C2Cl2FNS (P212121) (+3.6% biaxial strain in the (001) plane, other dimensions held) was studied in r²SCAN+D3(BJ), where its average electron effective mass equals 2.80 m_e. Within DFT (LDA), AgCdPS4 (I-4) (on the lattice of NaCdPS4) is found to have an average electron effective mass of 0.22 m_e. monoclinic In2Al4PSb5 (Cm) was studied in DFT (r2SCAN), where its average electron effective mass equals 0.10 m_e. cubic PbSrBiSbO6 (F-43m) was studied in MS-PBEl, where its average electron effective mass equals 0.31 m_e. orthorhombic dicalcium stannate (Pbam) ((010) plane strained biaxially by -1.5%) was studied in DFT-PBEsol, where its average electron effective mass equals 0.37 m_e. orthorhombic trilead tetraoxide (Pbam) (under 9 GPa) was studied in HISS, where its average electron effective mass equals 0.48 m_e. Within TASK, CS2 (Pnma) (remark: doubtful) is found to have an average electron effective mass of 1.99 m_e. Within DFT (r2SCAN), trigonal SrRuTeO6 (P-31c) (remark: doubtful) is found to have an average electron effective mass of 4.36 m_e.